DFT results

According to r2SCAN+rVV10, polar orthorhombic (Pca21) ZrO2 with Sc on 6.25% of the cation sites and compensating vacancies on 1.56% of the O sites ((001) film at -1% biaxial strain, one quasi-random Zr30Sc2O63 cell) has an average Z*_Born(Sc) of 3.95 e, an average Z*_Born(Zr) of 5.35 e and an average Z*_Born(O) of -2.67 e.

At the r2SCAN+rVV10 level, Sc-doped monoclinic Hf0.5Zr0.5O2 (P21/c) with Sc on 12.5% of cation sites and charge-compensating vacancies on 3.12% of O sites (epitaxial constraint: polar phase (001), biaxial strain -2%, orientation of lowest energy for this phase, 1 SQS, Hf14Zr14Sc4O62) shows an average Z*_Born(Sc) of 3.90 e, an average Z*_Born(Hf) of 5.13 e, an average Z*_Born(Zr) of 5.19 e and an average Z*_Born(O) of -2.58 e.

According to r2SCAN+rVV10, t-phase Hf0.5Zr0.5O2 (P42/nmc) with 6.25% Sc (cation-site basis) and 1.56% compensating O vacancies (O-site basis) (epitaxial constraint: polar phase (001), biaxial strain -3%, orientation of lowest energy for this phase, 1 SQS, Hf15Zr15Sc2O63) has an average Z*_Born(Sc) of 3.97 e, an average Z*_Born(Hf) of 5.29 e, an average Z*_Born(Zr) of 5.40 e and an average Z*_Born(O) of -2.67 e.

According to r2SCAN+rVV10, Sc-doped polar orthorhombic HfO2 (Pca2₁) with Sc on 6.25% of cation sites and charge-compensating vacancies on 1.56% of O sites ((111) film, equibiaxial strain +1%, one SQS realization, cell contents Hf30Sc2O63) has an average Z*_Born(Sc) of 3.90 e, an average Z*_Born(Hf) of 5.17 e and an average Z*_Born(O) of -2.59 e.